DFT results

At the the study of a defect (r2SCAN, against HSE06's band edges) level, interstitial Cu in SnNbO4 (Cm) shows a defect formation energy at mid-gap under the most favorable growth conditions of 1.39 eV and an interstitial formation energy at mid-gap (elemental reference) of 1.39 eV. According to the study of a defect (r2SCAN, against HSE06's band edges), Tl on Bi's site in Bi12SnO20 (I23) has a defect formation energy at mid-gap under the most favorable growth conditions of 1.12 eV. At the the study of a defect (r2SCAN, against HSE06's band edges) level, the Cl(i) defect in Ba2Bi2O5 (P2_1/c) shows a defect formation energy at mid-gap under the most favorable growth conditions of 2.95 eV and an interstitial formation energy at mid-gap (elemental reference) of 0.59 eV. According to the study of a defect (r2SCAN, against HSE06's band edges), the N(O) defect in wurtzite zinc oxide has a defect formation energy at mid-gap under the most favorable growth conditions of 2.41 eV. According to the study of a defect (r2SCAN+rVV10, against HSE06's band edges), the Cl(i) defect in GeAsSe (Pnna) has a defect formation energy at mid-gap under the most favorable growth conditions of 1.73 eV and an interstitial formation energy at mid-gap (elemental reference) of 0.36 eV. According to the study of a defect (r2SCAN, against HSE06's band edges), the Ag(Sr) defect in Ruddlesden-Popper strontium orthotitanate has a defect formation energy at mid-gap under the most favorable growth conditions of 1.62 eV and a formation energy of the defect on its preferred site (Fermi level at midgap, most favourable chemical potentials) of 1.62 eV. According to the study of a defect (r2SCAN+rVV10, against HSE06's band edges), the H(i) defect in Cu2MgGeSe4 (I-4) has a defect formation energy at mid-gap under the most favorable growth conditions of 1.68 eV. According to the study of a defect (r2SCAN, against HSE06's band edges), the Ru(V) defect in magnesium orthovanadate (Cmce) has a defect formation energy at mid-gap under the most favorable growth conditions of 1.64 eV. According to the study of a defect (r2SCAN, against HSE06's band edges), the V(O) defect in LTA-type zeolite silica has a defect formation energy at mid-gap under the most favorable growth conditions of 1.02 eV. At the the study of a defect (r2SCAN, against HSE06's band edges) level, the Cu(i) defect in YSGG (Ia-3d) shows a defect formation energy at mid-gap under the most favorable growth conditions of 3.17 eV and a copper interstitial defect formation energy relative to the pure element, with the Fermi level at midgap of 3.17 eV. At the the study of a defect (r2SCAN, against HSE06's band edges) level, the Zn(i) defect in Ag2HgSiTe4 (I-42m) shows a defect formation energy at mid-gap under the most favorable growth conditions of 1.42 eV and an interstitial formation energy at mid-gap (elemental reference) of 0.29 eV. According to the study of a defect (r2SCAN, against HSE06's band edges), the Sn(Ga) defect in AgZn3GaS5 (P1) has a defect formation energy at mid-gap under the most favorable growth conditions of 0.52 eV.